barium palladium copper antimonide BaPdCuSb2 (space group P4/nmm, No. 129), (100) surface plane, 9.3 Å film | DFT-PBEsol | density of states within about 0.2 eV of the Fermi energy 0.431 states/eV per atom
face-centered cubic Ru, (110) surface plane, 8.0 Å film | DFT-PBEsol | density of states within about 0.2 eV of the Fermi energy 1.201 states/eV per atom
CuIn5 (space group I4/mcm), (100) surface, 7.0 Å film | DFT-r2SCAN | density of states within about 0.2 eV of the Fermi energy 0.510 states/eV per atom
Co3Ga4 intermetallic (space group R-3m, No. 166), (0001) surface plane, 6.4 Å film | DFT-r2SCAN | density of states within about 0.2 eV of the Fermi energy 0.612 states/eV per atom
Y6Al2C, (111) film, about 11 Å thick (on the ordered crystal's own axes) | DFT-r2SCAN | density of states within about 0.2 eV of the Fermi energy 0.620 states/eV per atom
Fe2PtNi intermetallic (space group R-3m, No. 166), (10-10) surface plane, 6.8 Å film | DFT-r2SCAN | density of states within about 0.2 eV of the Fermi energy 0.766 states/eV per atom | spin polarization near the Fermi level -61.25 % | largest atomic spin magnetic moment 3.148 μB
Zr3O (space group R-3c) | DFT-HSE06 | density of states within about 0.2 eV of the Fermi energy 0.249 states/eV per atom
body-centered cubic V, (0001) surface plane, 10.6 Å film | DFT-HSE06 | density of states within about 0.2 eV of the Fermi energy 0.952 states/eV per atom